Computed values

## B2 ZrRu [Pm3̄m]
r2SCAN results
area-averaged γ of the equilibrium crystal shape (ECS): 2.35 J/m^2
dominant facet family's share of the equilibrium crystal shape (ECS) area: 45 %
equilibrium crystal shape (ECS) flatness: 1
equilibrium crystal shape (ECS) elongation: 1
equilibrium crystal shape (ECS) sphericity Ψ: 0.97
ΔE_f (5 nm particle): -0.406 eV/atom

## NaLaO2 [R-3m]
r2SCAN results
area-averaged γ of the equilibrium crystal shape (ECS): 0.59 J/m^2
dominant facet family's share of the equilibrium crystal shape (ECS) area: 48 %
equilibrium crystal shape (ECS) flatness: 1.62
equilibrium crystal shape (ECS) elongation: 1
equilibrium crystal shape (ECS) sphericity Ψ: 0.85
ΔE_f (5 nm particle): -2.734 eV/atom

## rhombohedral tin triphosphide [R3̄m]
r2SCAN+rVV10 results
area-averaged γ of the equilibrium crystal shape (ECS): 0.50 J/m^2
dominant facet family's share of the equilibrium crystal shape (ECS) area: 53 %
equilibrium crystal shape (ECS) flatness: 1.76
equilibrium crystal shape (ECS) elongation: 1
equilibrium crystal shape (ECS) sphericity Ψ: 0.84
ΔE_f (5 nm particle): 0.050 eV/atom

## tetragonal CsPd₅SnTe₂ [P4/mmm]
r2SCAN+rVV10 results
area-averaged γ of the equilibrium crystal shape (ECS): 0.67 J/m^2
dominant facet family's share of the equilibrium crystal shape (ECS) area: 45 %
equilibrium crystal shape (ECS) flatness: 2.01
equilibrium crystal shape (ECS) elongation: 1
equilibrium crystal shape (ECS) sphericity Ψ: 0.85
ΔE_f (5 nm particle): -0.490 eV/atom

## MoS2 [C2/m]
r2SCAN+D4 results
area-averaged γ of the equilibrium crystal shape (ECS): 0.35 J/m^2
dominant facet family's share of the equilibrium crystal shape (ECS) area: 58 %
equilibrium crystal shape (ECS) flatness: 2.91
equilibrium crystal shape (ECS) elongation: 1.26
equilibrium crystal shape (ECS) sphericity Ψ: 0.73
ΔE_f (5 nm particle): -0.749 eV/atom

## trigonal K₃Ba₂La₃Pt₄Zn₄C₁₂ [P3̄m1]
r2SCAN+rVV10 results
area-averaged γ of the equilibrium crystal shape (ECS): 0.50 J/m^2
dominant facet family's share of the equilibrium crystal shape (ECS) area: 75 %
equilibrium crystal shape (ECS) flatness: 5.66
equilibrium crystal shape (ECS) elongation: 1
equilibrium crystal shape (ECS) sphericity Ψ: 0.58
ΔE_f (5 nm particle): -0.294 eV/atom

## rhombohedral CsZrTe₂ [R3̄m]
r2SCAN+rVV10 results
area-averaged γ of the equilibrium crystal shape (ECS): 0.38 J/m^2
dominant facet family's share of the equilibrium crystal shape (ECS) area: 36 %
equilibrium crystal shape (ECS) flatness: 1
equilibrium crystal shape (ECS) elongation: 1.28
equilibrium crystal shape (ECS) sphericity Ψ: 0.93
ΔE_f (5 nm particle): -1.062 eV/atom

## hexagonal Fe₄GeTe [P6̄2m]
r2SCAN results
area-averaged γ of the equilibrium crystal shape (ECS): 0.72 J/m^2
dominant facet family's share of the equilibrium crystal shape (ECS) area: 71 %
equilibrium crystal shape (ECS) flatness: 1
equilibrium crystal shape (ECS) elongation: 1.76
equilibrium crystal shape (ECS) sphericity Ψ: 0.87
ΔE_f (5 nm particle): 0.160 eV/atom

## trigonal KCu₉ [P3̄1m]
r2SCAN+rVV10 results
area-averaged γ of the equilibrium crystal shape (ECS): 0.92 J/m^2
dominant facet family's share of the equilibrium crystal shape (ECS) area: 46 %
equilibrium crystal shape (ECS) flatness: 2.19
equilibrium crystal shape (ECS) elongation: 1
equilibrium crystal shape (ECS) sphericity Ψ: 0.84
ΔE_f (5 nm particle): 0.287 eV/atom

## matlockite-type neodymium oxychloride, face: (0 0 1)
r2SCAN+rVV10 results
area-averaged γ of the equilibrium crystal shape (ECS): 0.73 J/m^2
dominant facet family's share of the equilibrium crystal shape (ECS) area: 47 %
equilibrium crystal shape (ECS) flatness: 2.45
equilibrium crystal shape (ECS) elongation: 1
equilibrium crystal shape (ECS) sphericity Ψ: 0.82
ΔE_f (5 nm particle): -3.349 eV/atom

## trigonal NaTi₉S₁₆ [P3̄m1]
r2SCAN results
area-averaged γ of the equilibrium crystal shape (ECS): 0.29 J/m^2
dominant facet family's share of the equilibrium crystal shape (ECS) area: 43 %
equilibrium crystal shape (ECS) flatness: 2.42
equilibrium crystal shape (ECS) elongation: 1
equilibrium crystal shape (ECS) sphericity Ψ: 0.77
ΔE_f (5 nm particle): -1.526 eV/atom

## CsHf6N8 [P-3m1]
r2SCAN+rVV10 results
area-averaged γ of the equilibrium crystal shape (ECS): 0.78 J/m^2
dominant facet family's share of the equilibrium crystal shape (ECS) area: 69 %
equilibrium crystal shape (ECS) flatness: 4.54
equilibrium crystal shape (ECS) elongation: 1
equilibrium crystal shape (ECS) sphericity Ψ: 0.64
ΔE_f (5 nm particle): -1.643 eV/atom

## KLiY2Ge2S6 [P21/m]
r2SCAN+rVV10 results
area-averaged γ of the equilibrium crystal shape (ECS): 0.38 J/m^2
dominant facet family's share of the equilibrium crystal shape (ECS) area: 33 %
equilibrium crystal shape (ECS) flatness: 1.11
equilibrium crystal shape (ECS) elongation: 1.69
equilibrium crystal shape (ECS) sphericity Ψ: 0.84
ΔE_f (5 nm particle): -1.407 eV/atom

## Hf2Ge2AsTe [P4mm]
r2SCAN results
area-averaged γ of the equilibrium crystal shape (ECS): 0.71 J/m^2
dominant facet family's share of the equilibrium crystal shape (ECS) area: 54 %
equilibrium crystal shape (ECS) flatness: 2.39
equilibrium crystal shape (ECS) elongation: 1
equilibrium crystal shape (ECS) sphericity Ψ: 0.76
ΔE_f (5 nm particle): -0.576 eV/atom

## tetragonal Hf₃TiTa₄Si₉P₃S₄ [P4mm]
r2SCAN results
area-averaged γ of the equilibrium crystal shape (ECS): 0.70 J/m^2
dominant facet family's share of the equilibrium crystal shape (ECS) area: 71 %
equilibrium crystal shape (ECS) flatness: 5
equilibrium crystal shape (ECS) elongation: 1
equilibrium crystal shape (ECS) sphericity Ψ: 0.62
ΔE_f (5 nm particle): -0.757 eV/atom

## trigonal Hg₂Sc₄N₃ [P3̄m1]
r2SCAN results
area-averaged γ of the equilibrium crystal shape (ECS): 1.06 J/m^2
dominant facet family's share of the equilibrium crystal shape (ECS) area: 63 %
equilibrium crystal shape (ECS) flatness: 1.13
equilibrium crystal shape (ECS) elongation: 1
equilibrium crystal shape (ECS) sphericity Ψ: 0.86
ΔE_f (5 nm particle): -1.419 eV/atom

## orthorhombic K₃TaTe₄ [Pmn2₁]
r2SCAN+rVV10 results
area-averaged γ of the equilibrium crystal shape (ECS): 0.24 J/m^2
equilibrium crystal shape (ECS) flatness: 1.16

## monoclinic NbSe₂I₂ [C2/m]
r2SCAN+rVV10 results
area-averaged γ of the equilibrium crystal shape (ECS): 0.20 J/m^2
dominant facet family's share of the equilibrium crystal shape (ECS) area: 44 %
equilibrium crystal shape (ECS) flatness: 2.11
equilibrium crystal shape (ECS) elongation: 1.06
equilibrium crystal shape (ECS) sphericity Ψ: 0.84
ΔE_f (5 nm particle): -0.621 eV/atom

## hexagonal Sc₃Ta₂Pb₂B₈ [P6̄m2]
r2SCAN results
area-averaged γ of the equilibrium crystal shape (ECS): 0.84 J/m^2
dominant facet family's share of the equilibrium crystal shape (ECS) area: 73 %
equilibrium crystal shape (ECS) flatness: 4.93
equilibrium crystal shape (ECS) elongation: 1
equilibrium crystal shape (ECS) sphericity Ψ: 0.61
ΔE_f (5 nm particle): -0.620 eV/atom

## hexagonal MgAl₃ [P6₃/mmc]
r2SCAN results
area-averaged γ of the equilibrium crystal shape (ECS): 0.82 J/m^2
dominant facet family's share of the equilibrium crystal shape (ECS) area: 38 %
equilibrium crystal shape (ECS) flatness: 1
equilibrium crystal shape (ECS) elongation: 1.1
equilibrium crystal shape (ECS) sphericity Ψ: 0.94
ΔE_f (5 nm particle): 0.143 eV/atom

## D03 Ta₃W
r2SCAN results
area-averaged γ of the equilibrium crystal shape (ECS): 2.90 J/m^2
equilibrium crystal shape (ECS) flatness: 1
equilibrium crystal shape (ECS) elongation: 1
equilibrium crystal shape (ECS) sphericity Ψ: 0.96
ΔE_f (5 nm particle): 0.353 eV/atom

## monoclinic Ag₂Ge₁₃O₂₄ [P2₁/c]
r2SCAN results
area-averaged γ of the equilibrium crystal shape (ECS): 0.47 J/m^2
dominant facet family's share of the equilibrium crystal shape (ECS) area: 73 %
equilibrium crystal shape (ECS) flatness: 4.39
equilibrium crystal shape (ECS) elongation: 1.25
equilibrium crystal shape (ECS) sphericity Ψ: 0.60
ΔE_f (5 nm particle): -1.581 eV/atom

## orthorhombic CaGe₂O₅ [Pbcn]
r2SCAN results
area-averaged γ of the equilibrium crystal shape (ECS): 0.60 J/m^2
dominant facet family's share of the equilibrium crystal shape (ECS) area: 61 %
equilibrium crystal shape (ECS) elongation: 1.03
equilibrium crystal shape (ECS) sphericity Ψ: 0.73

## cubic Zn₃WO₆ [Pa3̄]
r2SCAN results
area-averaged γ of the equilibrium crystal shape (ECS): 0.78 J/m^2
dominant facet family's share of the equilibrium crystal shape (ECS) area: 39 %
equilibrium crystal shape (ECS) flatness: 1
equilibrium crystal shape (ECS) elongation: 1
equilibrium crystal shape (ECS) sphericity Ψ: 0.97
ΔE_f (5 nm particle): -1.797 eV/atom

## monoclinic Cs₂SnSe₂S [C2/m]
r2SCAN+rVV10 results
area-averaged γ of the equilibrium crystal shape (ECS): 0.22 J/m^2
dominant facet family's share of the equilibrium crystal shape (ECS) area: 36 %
equilibrium crystal shape (ECS) flatness: 1.23
equilibrium crystal shape (ECS) elongation: 1.27
equilibrium crystal shape (ECS) sphericity Ψ: 0.88
ΔE_f (5 nm particle): -1.058 eV/atom

## α-quartz SiO2 [P3221]
r2SCAN+rVV10 results
remark: with most of the surface rearranged
area-averaged γ of the equilibrium crystal shape (ECS): 1.38 J/m^2
dominant facet family's share of the equilibrium crystal shape (ECS) area: 99 %
equilibrium crystal shape (ECS) flatness: 1.11
equilibrium crystal shape (ECS) elongation: 1
equilibrium crystal shape (ECS) sphericity Ψ: 0.81
ΔE_f (5 nm particle): -2.898 eV/atom
measured: mean surface energy = 0.78 J/m² (quartz, powder)

## Cs6Br7 [P2/m]
r2SCAN+rVV10 results
area-averaged γ of the equilibrium crystal shape (ECS): 0.23 J/m^2
dominant facet family's share of the equilibrium crystal shape (ECS) area: 20 %
equilibrium crystal shape (ECS) flatness: 1.07
equilibrium crystal shape (ECS) elongation: 1.05
equilibrium crystal shape (ECS) sphericity Ψ: 0.92
ΔE_f (5 nm particle): -1.823 eV/atom

## orthorhombic CuVMo₃S₈ [Pnma]
r2SCAN results
area-averaged γ of the equilibrium crystal shape (ECS): 0.64 J/m^2
dominant facet family's share of the equilibrium crystal shape (ECS) area: 59 %
equilibrium crystal shape (ECS) flatness: 3.66
equilibrium crystal shape (ECS) sphericity Ψ: 0.70
ΔE_f (5 nm particle): -0.804 eV/atom

## La2Zr2O7 [Fd-3m]
r2SCAN results
remark: with most of the surface rearranged
area-averaged γ of the equilibrium crystal shape (ECS): 1.24 J/m^2
dominant facet family's share of the equilibrium crystal shape (ECS) area: 99 %
equilibrium crystal shape (ECS) flatness: 1
equilibrium crystal shape (ECS) elongation: 1
equilibrium crystal shape (ECS) sphericity Ψ: 0.93
ΔE_f (5 nm particle): -3.657 eV/atom

## CsNaTa26Bi4 [P4mm]
r2SCAN+rVV10 results
area-averaged γ of the equilibrium crystal shape (ECS): 0.45 J/m^2
dominant facet family's share of the equilibrium crystal shape (ECS) area: 85 %
equilibrium crystal shape (ECS) flatness: 10.13
equilibrium crystal shape (ECS) elongation: 1
equilibrium crystal shape (ECS) sphericity Ψ: 0.44

## Hf3AlC [Pm-3m]
r2SCAN results
area-averaged γ of the equilibrium crystal shape (ECS): 2.02 J/m^2
dominant facet family's share of the equilibrium crystal shape (ECS) area: 57 %
equilibrium crystal shape (ECS) flatness: 1
equilibrium crystal shape (ECS) elongation: 1
equilibrium crystal shape (ECS) sphericity Ψ: 0.93
ΔE_f (5 nm particle): -0.258 eV/atom

## tetragonal WSiO₅ [I4/m]
r2SCAN+rVV10 results
remark: with most of the surface rearranged
area-averaged γ of the equilibrium crystal shape (ECS): 0.78 J/m^2
dominant facet family's share of the equilibrium crystal shape (ECS) area: 39 %
equilibrium crystal shape (ECS) flatness: 1
equilibrium crystal shape (ECS) elongation: 1.6
equilibrium crystal shape (ECS) sphericity Ψ: 0.89
ΔE_f (5 nm particle): -2.463 eV/atom